According to r²SCAN+rVV10, the (1 0 2) surface plane of tetragonal SnMg<sub>2</sub>SiN<sub>4</sub> in I-42m has an IP of 5.12 eV.
According to DFT (r2SCAN), the (1 1 0) surface plane of tetragonal BeCdO<sub>2</sub> in I-42d has an IP of 6.08 eV.
At the DFT (r2SCAN) level, the (1 0 1) surface plane of orthorhombic Bi<sub>2</sub>Ag<sub>4</sub>O<sub>5</sub> in Pnna shows an IP of 4.85 eV.
According to r²SCAN+rVV10, the (10-10) surface of AsF5 in P63/mmc has an IP of 10.56 eV.
At the DFT (r2SCAN) level, the (1 1 0) surface plane of orthorhombic GaY<sub>3</sub>O<sub>6</sub> in Cmc2<sub>1</sub> shows an IP of 5.60 eV.
At the DFT (r2SCAN) level, the (110) surface of half-Heusler ScNiBi in F-43m (no spin) shows an IP of 3.79 eV.
At the r²SCAN+rVV10 level, the (011) surface of LaSiTe3 in P21/c shows an IP of 5.11 eV.
At the r²SCAN+rVV10 level, the (10-2) surface of C6H5OF in P21 shows an IP of 6.05 eV.